Within DFT-r2SCAN, interstitial B at the Σ9 (221)[1-10] symmetric tilt grain boundary in fluorite CoSi2 (ground-state interstitial site, Γ = 1/1.27 atoms/nm²) (remark: not checked against measurements) is found to have a segregation energy from an interstitial site in bulk CoSi2 (negative if bound) of -1.44 eV.